otherwise H-capped GaN(0001) (in-plane strain ε = +1.5%), reaction NH3(g) + CH3* → NH2* + CH4(g) (exchange with a surface group; the molecule's H atom bonds to the surface group's C atom, and the rest of the molecule stays on the surface) at a surface Ga atom, H on 3 of every 4 surface atoms, including a neighbouring Ga, 1.08 nm² slab cell by RPBE//r²SCAN+rVV10 (remark: not checked against measurements) → pre-reaction adsorption energy, negative when bound -1.13 eV, net reaction energy including product desorption, from separated reactants to separated products -0.54 eV, reaction energy from separated reactants to adsorbed products, before desorption -0.04 eV, desorption energy E_des (gaseous product) -0.50 eV
otherwise H-covered Si(110), reaction P(SiH3)3(g) → P(SiH3)2* + SiH3* (dissociative adsorption) at two bonded surface atoms (bare Si and bare Si), 1.25 nm² cell by HSE06-D3(BJ)//r²SCAN+rVV10 with a CCSD(T) cluster correction (remark: not checked against measurements) → pre-reaction adsorption energy, negative when bound -1.30 eV, energy of reaction, from isolated reactants to product -2.39 eV
β-ZrF4(100) surface, ligand transfer F* + SiHCl(CH3)2 → Cl* + SiHF(CH3)2, which hands Cl to a top Zr atom (originally bonded to 6 F), 1.54 nm² surface cell by rev-vdW-DF2//r²SCAN+rVV10 (remark: not checked against measurements) → binding energy of the reactant on the surface before reaction (negative if bound) -0.73 eV, reaction energy ΔE = E(separated products) − E(separated reactants) -0.08 eV, reaction energy from the separated reactants to the adsorbed products, before desorption -0.69 eV, desorption energy of the product molecule 0.61 eV
otherwise H-covered Si(001)-2×1, with one P atom just under the site, reaction Si2H6(g) → SiH3* + SiH3* (dissociative adsorption) at the two atoms of one dimer (bare Si and bare Si), 2.36 nm² cell by r²SCAN+rVV10 (remark: not checked against measurements) → pre-reaction adsorption energy, negative when bound -0.41 eV, energy of reaction, from isolated reactants to product -1.73 eV
Si0.5Ge0.5(100)-(2×1) slab with every dimer atom bonded to a single Cl, etch step (*Si)SiCl3 + H(g) → *Si• + SiHCl3(g) (H• breaking the last Si-Si back bond; once the site has reacted with 2 Cl2), 1.22 nm² surface cell by HSE06-D3(BJ)//r²SCAN+rVV10 (remark: not checked against measurements; includes the strain of a crowded layer; one random arrangement of the alloy) → binding energy of the reactant on the surface before reaction (negative if bound) -0.02 eV
hydroxylated α-Al2O3(0001), with 15.3 bridging OH per nm², reaction O-H* + HfCl4 → O-HfCl3* + HCl (first ligand exchange), 1.37 nm² cell by rev-vdW-DF2//r²SCAN+rVV10 (remark: not checked against measurements) → pre-reaction adsorption energy, negative when bound -2.35 eV, ΔE_rxn from the separated reactants to the separated products, at the most favourable site found -1.69 eV
low-cristobalite SiO2(101) carrying 4.9 single silanol (≡Si–OH) sites per nm², etch step (*O)3Si(CH3) + H(g) → (*O)3Si(CH2•) + H2(g) (H• taking H), 1.63 nm² surface cell by HSE06-D3(BJ)//r²SCAN+rVV10 with a CCSD(T) cluster correction (remark: not checked against measurements) → initial-state adsorption energy E_ad (negative for binding) -0.03 eV, reaction energy ΔE_r (free reactants → free products) -0.02 eV, reaction energy from separated reactants to adsorbed products -0.09 eV, desorption energy E_des of the volatile product 0.07 eV
fluorine-passivated wurtzite ZnO(10-10) with 11.9 fluorine atoms per nm², ligand transfer F* + SiCl4 → Cl* + SiFCl3, which hands Cl to a top Zn atom (originally bonded to 4 F and 1 O; already with 1 Cl in place of as many F), 1.34 nm² surface cell by RPBE//r²SCAN+rVV10 (remark: not checked against measurements; the surface is metastable, as it has a lower form) → binding energy of the reactant on the surface before reaction (negative if bound) 0.46 eV, reaction energy ΔE = E(separated products) − E(separated reactants) -0.77 eV, reaction energy from the separated reactants to the adsorbed products, before desorption -0.35 eV, desorption energy of the product molecule -0.41 eV
otherwise H-covered 4H-SiC(000-1), reaction SiH2Cl2(g) → SiH2Cl* + Cl* (dissociative adsorption) at two neighbouring top atoms (bare C and bare C), 0.98 nm² cell by rev-vdW-DF2//r²SCAN+rVV10 (remark: not checked against measurements; its electronic state is in doubt) → pre-reaction adsorption energy, negative when bound -0.36 eV
bare amorphous HfO2, ligand transfer O* + NbCl5 → O-NbCl4* + Cl*, which hands Cl to a top Hf atom (originally bonded to 5 O), 1.19 nm² cell by RPBE//r²SCAN+rVV10 (remark: not checked against measurements; one patch of a glass that a learned potential made) → binding energy of the reactant on the surface before reaction (negative if bound) -0.98 eV, reaction energy referenced to the separated reactants -1.32 eV
bare anatase TiO2 (101) slab, etch step SF6(g) → F (on 1 Ti) + SF5 (on 1 O) (SF6 breaking its S-F bond), 1.16 nm² surface cell by r²SCAN+rVV10 (remark: not checked against measurements) → binding energy of the reactant on the surface before reaction (negative if bound) -0.36 eV, reaction energy referenced to the separated reactants -1.31 eV
TiN(111), with a full layer of NH in the places of the next N, reaction N-H* + InMe3 → N-InMe2* + CH4 (first ligand exchange), 0.93 nm² cell by r²SCAN+rVV10 (remark: not checked against measurements) → pre-reaction adsorption energy, negative when bound -0.74 eV, net reaction energy including product desorption, from separated reactants to separated products -1.37 eV, reaction energy from separated reactants to adsorbed products, before desorption -1.58 eV, desorption energy E_des (gaseous product) 0.20 eV
H/Ge(100)-(2×1) with H-Ge-Ge-H dimers, etch step (*Ge)2(*GeH)GeH + CF2(g) → (*Ge)2GeH-CF2-*GeH (CF2 inserting into the Ge-Ge dimer bond), 1.28 nm² surface cell by r²SCAN+rVV10 (remark: not checked against measurements) → initial-state adsorption energy E_ad (negative for binding) -0.20 eV, ΔE_rxn from isolated reactants to product -2.15 eV
SrF2 surface with (111) orientation, ligand transfer F* + Si(CH3)4 → CH3* + SiF(CH3)3, which hands CH3 to a top Sr atom (originally bonded to 7 F), 1.29 nm² surface cell by rev-vdW-DF2//r²SCAN+rVV10 (remark: not checked against measurements) → binding energy of the reactant on the surface before reaction (negative if bound) -0.29 eV, reaction energy ΔE = E(separated products) − E(separated reactants) 1.56 eV, reaction energy from the separated reactants to the adsorbed products, before desorption 1.09 eV, desorption energy of the product molecule 0.47 eV
amorphous Ta2O5 with 4.7 OH per nm², etch step *Ta + *OH + HF(g) → *Ta-F + H2O(g) (HF turning OH into H2O), at a site with one Ta that starts bonded to O at 1.88, O at 1.93, O at 1.98, O at 2.01, O at 2.02 and O at 2.14 Å, 1.27 nm² cell by r²SCAN+rVV10 (remark: not checked against measurements; one patch of a glass that a learned potential made; the surface is metastable, as it has a lower form) → initial-state adsorption energy E_ad (negative for binding) -0.92 eV, reaction energy ΔE_r (free reactants → free products) 0.41 eV, overall reaction energy at the best site identified (reactants and products both separated) -0.57 eV, reaction energy from separated reactants to adsorbed products -0.91 eV
β-Si3N4(0001) with 6.0 NH2 and 6.0 NH per nm², reaction N-AlMeCl* + NH3 → N-AlCl(NH2)* + CH4 (co-reactant's ligand exchange; following N-H* + AlMe2Cl → N-AlMeCl* + CH4; the grafted Al is bonded to one N and two NH2 of the surface), 1.50 nm² cell by r²SCAN+rVV10 (remark: not checked against measurements) → pre-reaction adsorption energy, negative when bound -0.39 eV, net reaction energy including product desorption, from separated reactants to separated products -1.02 eV, reaction energy from separated reactants to adsorbed products, before desorption -1.19 eV, desorption energy E_des (gaseous product) 0.17 eV
amorphous-state AlOF, ligand transfer F* + Hacac → acac* + HF, which hands acac to a top Al atom (originally bonded to 4 F and 2 O), 1.39 nm² surface cell by RPBE//r²SCAN+rVV10 (remark: not checked against measurements; one site of one small amorphous model; the starting site has a lower form) → binding energy of the reactant on the surface before reaction (negative if bound) -0.03 eV, energy of the separated products relative to the separated reactants, in the most stable surface configuration found 0.26 eV
bare amorphous InGaZnO4, etch step Br2(g) → Br (on 1 In and 1 Zn) + Br (on 1 O) (Br2 breaking its Br-Br bond), 1.16 nm² cell by HSE06-D3(BJ)//r²SCAN+rVV10 (remark: not checked against measurements; one patch of a glass that a learned potential made) → initial-state adsorption energy E_ad (negative for binding) -1.39 eV, ΔE_rxn from isolated reactants to product -1.14 eV